Q: What does r²SCAN on r²SCAN+rVV10 geometries give for a Mo atom (in F5Mo; bonded to 5 F, and to Ru of the surface) of the adsorbed product of the step MoF6 → MoF5* + F* on clean Ru(0001) surface (adsorbed at a surface density of 0.99 × 10¹⁴ per cm²) (remark: the product may have lower forms)?
A: The Bader charge on Mo in the ground state is 2.12 e, the Bader charge on Mo in the core-hole state, including the charge of the hole is 1.73 e and the Bader electrons gained by the adsorbate upon core-hole creation (overestimates the charge transfer) is 1.20.

Q: What does PBEsol give for Gd-substituted polar orthorhombic ZrO2 with Gd on 6.25% of cation sites and 1.56% of the O sites vacant to compensate it ((111) film with ε_xx = ε_yy = 0% in the film plane, one quasirandom Zr30Gd2O63 supercell, monodomain, index 1 for the long axis, index 3 for the polarization direction relative to fluorite) (remark: not checked against measurements)?
A: The substrate-clamped piezoelectric constant d33,f in the out-of-plane direction is -0.92 pm/V.

Task: estimate the r2SCAN result for a Zn atom (bonded to 4 O; 3.98 Å from the defect) at an O vacancy holding one H (charge +1; as H on metal; the missing O was bonded to 2 In and 1 Ga; nearest metals Ga at 1.8 Å, In at 2.3 Å, In at 2.7 Å, Zn at 3.2 Å and In at 3.5 Å) in amorphous InGaZnO4 of low density (4.75 g/cm³) (remark: not checked against measurements; a learned potential made the glass; without the cell's charged background, about 0.2 eV higher per unit of positive charge; with the core hole its sign may differ).
Answer: initial-state contribution to the Zn 1s binding energy shift from the average over Zn atoms in the defect-free film 0.40 eV and Zn 1s BE shift (initial state only, same atom, defective minus pristine) 0.06 eV

Task: estimate the r²SCAN+rVV10 result for Ba-doped monoclinic Hf0.5Zr0.5O2 (P21/c) with Ba on 6.25% of cation sites and charge-compensating vacancies on 3.12% of O sites (coherent with the (001) plane of the polar phase at -2% biaxial strain, in its own most stable orientation, one SQS supercell (Hf15Zr15Ba2O62)).
Answer: theoretical density 8.097 g/cm³ and effective polar phonon frequency 350 cm⁻¹

Task: estimate the rev-vdW-DF2 result for ring-closed CH(SiH2)CHCHCHCH adsorbed on the silicon-terminated (10-12) face of NbSi2.
Answer: shortest adsorbate-to-substrate Si–Nb bond distance 2.69 Å, shortest bond from adsorbate Si to surface Si 2.72 Å, shortest adsorbate-to-substrate H–Nb bond distance 1.95 Å, shortest adsorbate-to-substrate C–Si bond distance 1.93 Å, shortest adsorbate-to-substrate C–Nb bond distance 2.77 Å and max. Si-H bond length (adsorbate) 1.63 Å

Q: What does scalar-relativistic MP2 give for a free pair of neutral carbon and silver atoms (for the lowest-energy unrestricted determinant found) (remark: unlike r2SCAN's)?
A: The net number of unpaired electrons at 1 Å is 1, the net number of unpaired electrons at 1.1 Å is 1, the net number of unpaired electrons at 1.2 Å is 1, the net number of unpaired electrons at 1.3 Å is 1, the net number of unpaired electrons at 1.4 Å is 1 and the net number of unpaired electrons at 1.5 Å is 1.

Task: estimate the PBEsol on r²SCAN geometries result for a recoiling N atom in Si3N4 (β-Si3N4 structure, off the threefold axes, bonded to 3 Si, 182-atom cell at 0 K, kicked along [0.1 -0.05 -0.05 1], 38° from pointing at a bonded neighbour, on a line that passes 1.1 Å from the Si atom 1.4 Å ahead, one trajectory after a recoil of 20.6 eV) (remark: not checked against measurements).
Answer: excess potential energy ΔE_pot over the pristine lattice at the trajectory's highest-energy snapshot 16.22 eV

Task: estimate the one-shot HSE06 on r²SCAN+rVV10 orbitals and geometries result for a slab model of the monoclinic HfO2 (-111) surface (P21/c, free-standing, 8 cation layers) (zero adsorbate coverage) (remark: not checked against measurements).
Answer: surface energy (mean of both faces) 1.13 J/m² and energy measured from that of the bulk P21/c monoclinic structure 191.8 meV per cation